DFT results

## Zr₂CO (R3̄m)
LAK results
computed band gap: 0.00 eV

## Be2Cd2STe3 (Pmm2), on the lattice of Be2Hg2STe3
EV93 results
computed band gap: 1.57 eV

## Pb₂Cs₂I₅Br (Amm2)
BEEF-vdW results
computed band gap: 1.81 eV

## Ta₃N₅ (Cmcm)
MS2 results
computed band gap: 1.34 eV

## Cu₂CoPbO₄ (P4/mmm)
DFT-HSE06 results
remark: doubtful: the cells may be in different spin or electronic states, so their differences needn't come from the stated change
computed band gap: 0.00 eV

## Co₂MoNb (Cmmm)
DFT-HSE06 results
computed band gap: 0.00 eV

## VO₂(R), at 10 gigapascals
r2SCAN+SOC results
computed band gap: 0.00 eV
expt.: VO2 (phase not stated) at ambient pressure: band gap = 0.67 eV (semiconducting state, below transition)

## PtTiSi (F4̄3m)
TM results
computed band gap: 0.99 eV

## W₅Sc (P2/m)
DFT-HSE06 results
computed band gap: 0.00 eV

## Y3LiCu2 (P4/mmm)
LDA (VWN) results
computed band gap: 0.00 eV

## LiCuGa2Se2S2 (C2), +2.4% biaxial strain in the (010) plane
DD-RSH-CAM results
computed band gap: 3.05 eV

## Al₉PtMoW (P312)
r2SCAN+SOC results
computed band gap: 0.00 eV